Calculated properties

three-reactant thermal ALD of rhodium on the Rh(100) facet, with a Rh(CH2CHCH2)(CO)2 dose, then an O3 dose, then a H2 dose, doses: 10 Pa for 2 s then 100 Pa for 10 s then 100 Pa for 10 s, with 5 s purges; a mean-field microkinetic model on rev-vdW-DF2 (worse than guessing on published processes) (remark: this model missed its lab check; the model has no sink for the precursor's carbon, so any that stays limits growth; no sign that the precursor is stable; saturation is unsure, as dense layers rebuild the surface; the precursor may go on decomposing, so the real window may end far lower; the film may be impure); ALD process window, max. temperature (50–400 °C scanned): 400 °C
thermal ALD of Cu on Cu(111) from Cu(P(CH3)3)Cp, then O3, doses: 10 Pa for 2 s then 100 Pa for 10 s, with 5 s purges; a mean-field microkinetic model on optB88-vdW//rev-vdW-DF2 (worse than guessing on published processes) (remark: this model missed its lab check; the growth of metal is probably false, as such processes give oxides; the precursor already loosens a ligand as it lands; the model has no sink for the precursor's carbon, so any that stays limits growth; no sign that the precursor is stable; saturation is unsure, as dense layers rebuild the surface; the window has gaps); ALD process window, max. temperature (50–400 °C scanned): 375 °C
thermal-mode ALD Ru on Ru(10-15) (precursor: Ru(Me-amd)2(CO)2, co-reactant: O3), doses: 10 Pa for 2 s then 100 Pa for 10 s, with 5 s purges, Me-amd: N,N'-dimethylacetamidinate; a mean-field microkinetic model on rev-vdW-DF2 (worse than guessing on published processes) (remark: this model missed its lab check; every site acts as a step edge in the model; the precursor already loosens a ligand as it lands; the model has no sink for the precursor's carbon, so any that stays limits growth; no sign that the precursor is stable; saturation is unsure, as dense layers rebuild the surface; rests on which adsorbates are assumed to crowd each other; the precursor may go on decomposing, so the real window may end far lower; the film may be impure; by-products leave only because the model's crowding weakens their binding); ALD process window, max. temperature (50–400 °C scanned): 400 °C